First-principles data

Ir(cod)Cp adsorbed on Ir(211) precovered with 7.7 NH per nm² (1.82 nm² cell, cod: 1,5-cyclooctadiene) was studied in rev-vdW-DF2 (remark: this method missed its lab check on clean surfaces), where its formation energy (against Ir(cod)Cp(g)) equals -1.06 eV and its change in E_ads with respect to the pristine surface (positive = less strongly bound) equals 2.93 eV.
Al(N(CH3)2) adsorbed on Al/Rh-terminated RhAl(110) precovered with 15.8 Al per nm² (1.01 nm² surface supercell) was studied in r2SCAN+rVV10//rev-vdW-DF2 (remark: the same calculation in rev-vdW-DF2 missed its lab check on clean surfaces; the surface itself rearranges), where its ΔE_form (ref. Al(s), CH4(g), NH3(g), H2(g)) equals 1.45 eV and its change in E_ads with respect to the pristine surface (positive = less strongly bound) equals 1.38 eV.
SiHI2 adsorbed on the PF3-precovered Si-terminated CoSi2(111) surface (1.8 PF3/nm²) (1.12 nm² surface supercell) was studied in RPBE//rev-vdW-DF2 (remark: the same calculation in rev-vdW-DF2 missed its lab check on clean surfaces), where its formation energy relative to HI(g), SiH4(g) and H2(g) equals -1.54 eV.
Within DFT-r2SCAN, interstitial O near the interface of SiO2 on the polar faces of 4H-SiC (0.7 Å into the amorphous SiO2 from interface 1, the Si face, (0001), of 4H-SiC against SiO2, bonded to 1 C + 1 Si at charge +2, bonded to 1 Si at charge -2, Fermi level at the VBM of 4H-SiC, against O2 molecules) (remark: one site in one model; not checked against measurements) is found to have a defect formation energy in charge state +2 of -3.91 eV, a defect formation energy in charge state +1 of -3.73 eV, a defect formation energy in charge state 0 of -3.58 eV, a defect formation energy in charge state -1 of -0.40 eV and a defect formation energy in charge state -2 of 2.48 eV.
N on O's site near the interface of amorphous HfO2 on amorphous In3GaZn2O8 (6.4 Å into the amorphous In3GaZn2O8 from interface 1, at a site bonded to 1 Ga + 2 In + 1 Zn, Fermi level at the VBM of amorphous In3GaZn2O8, against N2 molecules and O2 molecules) was studied in DFT-HSE06 (remark: one site in one model; not checked against measurements), where its defect formation energy in charge state 0 equals 4.92 eV and its defect formation energy in charge state -1 equals 6.65 eV.
AlClF(ads) on NiAl(100) with Al termination was studied in RPBE//rev-vdW-DF2 (remark: the same calculation in rev-vdW-DF2 missed its lab check), where its ΔE_form (ref. Al(s), HCl(g), HF(g), H2(g)) equals -3.49 eV.
CH2 adsorbed on Rh(211) precovered with 7.5 CH3 per nm² (1.07 nm² cell) was studied in RPBE//rev-vdW-DF2 (remark: the same calculation in rev-vdW-DF2 missed its lab check on clean surfaces; an adsorbed state may be short-lived), where its formation energy relative to CH4(g) and H2(g) equals 1.96 eV and its change in E_ads with respect to the pristine surface (positive = less strongly bound) equals 1.07 eV.